DFT results

| compound | space group | theory | average volume per atom [Å3/atom] |
|---|---|---|---|
| Ga2La4Si5Ge | C2 | DFT-r2SCAN | 22.5 |
| LiCu4I5 | R-3m | PET-OMat-S (machine-learned potential) | 23.9 |